Simulation summary

When RhCo in P3m1 is calculated with rSCAN (remark: doubtful: it includes the strain energy of another functional's geometry), the formation energy is 0.1 eV/atom.

We ran GGA-PBE on ordered In0.25Al0.75Sb in Pmm2 (-1.5% biaxial strain in the (100) plane) and found that its volume is 31 Å³/atom.